DFT results

Co–C$_{2}$H$_{4}$ bond cleavage in gas-phase Co(C$_{2}$H$_{4}$); B2GP-PLYP-D3(BJ)//ωB97X-D3(BJ) (remark: not checked against measurements; the double hybrid and the other functionals disagree; a ground state's spin is unsure); bond dissociation energy (BDE) at 0 K 0.12 eV
clean Ru(0001) surface, reaction [C4H9S]* + Ru(EtCp)(dmpd) → dmpd* + [C4H9S]Ru(EtCp) (Ru(EtCp)(dmpd) = (2,4-dimethylpentadienyl)(ethylcyclopentadienyl)ruthenium) at a full inhibitor layer of butanethiol (bound by BuSH → C4H9S* + ½ H2; 5.7 per nm²), less one molecule per cell,, simulation cell cross-section 1.57 nm²; rev-vdW-DF2//r²SCAN+rVV10 (remark: not checked against measurements; the separated products may be too high); net reaction energy with reactants and products at infinite separation 3.38 eV
C$_{2}$H$_{5}$* dissociation to C$_{2}$H$_{4}$* + H* at the (111) surface of molybdenum; harmonic transition-state theory on rev-vdW-DF2 (remark: this method missed its lab check on barriers); log10 of the rate constant of the forward reaction in s⁻¹ at 200 °C 8.9; log10 of the rate constant of the forward reaction in s⁻¹ at 300 °C 9.6; log10 of the rate constant of the forward reaction in s⁻¹ at 400 °C 10.1; 300 °C reverse rate constant per site at unit coverages, log10(k/s⁻¹) 5.5
a free-standing (010) film of 6 cation layers cut from monoclinic (P21/c) Hf0.5Zr0.5O2, Hf and Zr in alternate planes, with 1 HCl taken up on each face per 27 Å² cell; PBEsol on r²SCAN+rVV10 geometries (remark: not checked against measurements); surface energy γ (mean of both faces, relative to the crystal and free HCl at 0 K) 0.7 J/m^2; energy with respect to the bulk monoclinic (P21/c) phase and isolated HCl at 0 K 188.5 meV per cation; adsorption energy per HCl relative to the bare film (negative if favorable) -1.183 eV
additional O atom in a-Ti$_{42}$Si$_{8}$N$_{50}$, average over structural realizations; DFT (r2SCAN) (remark: not checked against measurements; a saddle's energy may be too low, if the glass itself settled; a learned potential made the glass); zero-point correction to the activation energy of permeation (from triplet O2 gas) 0.01 eV; zero-point correction to the activation energy of diffusion -0.03 eV
InGaZnO$_{4}$ (amorphous), 11 non-hydroxyl O atoms (those within 4 Å of the defect) at interstitial H (charge -1; as a hydroxyl; nearest metals Zn at 2.2 Å, Zn at 2.4 Å, In at 2.8 Å, Ga at 2.9 Å and Zn at 3.1 Å); DFT (r2SCAN) (remark: not checked against measurements; a learned potential made the glass; metals trap two of the electrons, and in HSE06 such forms are almost never as stable as charge +1; includes a lasting rearrangement of the glass; without the cell's charged background, about 0.2 eV higher per unit of positive charge); average O 1s XPS binding-energy shift (initial-state approximation, referenced to the same atoms without the defect) -0.09 eV
beta-Si3N4 (P63/m), P on Si's site next to P on Si's site, in its lowest form at each charge; DD-r²SCAN (remark: the pair may not be bound; not checked against measurements); charge-state transition level (+2/0) referenced to the VBM 3.49 eV; ∂(ε(+2/0) − E$_{VBM}$)/∂P 13 meV/GPa; d(E$_{C}$ − E$_{T}$)/dp, +2/0 level 1 meV/GPa
the aqueous cleavage of the Si-Si bond of SiH3-SiH3 (a cluster model of silicon) by HCl, 3 further explicit waters, etchant at 1 mol/L, its parts already together, direct path with no adduct; PBE0-D3(BJ)/SMD//B3LYP-D4 (remark: this method missed its lab check; the change with temperature is unreliable); lg(k/s⁻¹) per bond from Eyring theory at 80 °C and c(preassociated etchant) = 1 mol/L -7.6
wurtzite BeO (P6$_{3}$mc), P at the Be position, charge state +3, free-carrier scattering neglected, defect concentration 1 × 10²⁰ cm⁻³, T = 300 K, RTA; PBEsol (partly with r²SCAN force constants) + T-matrix and Boltzmann transport (remark: the same calculation in r2SCAN missed its lab check on dopants that give free carriers; the defect's scattering is probably a little low; from a small supercell, whose images affect the defect strongly; the force constants are rough); frequency at which the cumulative κ$_{L}$ reaches 50% of its total 5.4 THz; MFP below which phonons contribute 50% of the lattice thermal conductivity 120 nm
dissociation of adsorbed Ta(HBr)(NH)Br to adsorbed Ta(NH)Br and HBr on N-terminated ε-TaN(10$\bar{1}$1); harmonic transition-state theory on r²SCAN+rVV10//rev-vdW-DF2 (remark: the same calculation in rev-vdW-DF2 missed its lab check on barriers; the saddle is mainly another motion than the bond's breaking; further bonds break past the saddle); log10 of the rate constant of the forward reaction in s⁻¹ at 200 °C 7.0; log10 of the rate constant of the forward reaction in s⁻¹ at 300 °C 7.9; log10 of the rate constant of the forward reaction in s⁻¹ at 400 °C 8.6; 300 °C reverse rate constant per site at unit coverages, log10(k/s⁻¹) 4.3
the reaction AlH2(N(CH3)3)* → AlH2* + N(CH3)3* on Al/Ni-terminated NiAl(110); optB88-vdW//rev-vdW-DF2 (remark: this method puts whole depositions too far uphill); ΔE of reaction with adsorbates at infinite separation 0.13 eV
A-type La$_{2}$O$_{3}$, W at the La position, at the chemical-potential limit giving the lowest formation energy, Δμ(W) = 0 eV, Δμ(La) = -3.52 eV (elemental references); r²SCAN with HSE06 band edges (remark: not checked against measurements); E$_{f}$(q = +3, E$_{F}$ = E$_{VBM}$) -7.36 eV; E$_{f}$(q = +2, E$_{F}$ = E$_{VBM}$) -4.11 eV; E$_{f}$(q = +1, E$_{F}$ = E$_{VBM}$) -0.44 eV; E$_{f}$(q = 0, E$_{F}$ = E$_{VBM}$) 3.13 eV; E$_{f}$(q = -1, E$_{F}$ = E$_{VBM}$) 7.32 eV; E$_{f}$(q = -2, E$_{F}$ = E$_{VBM}$) 11.81 eV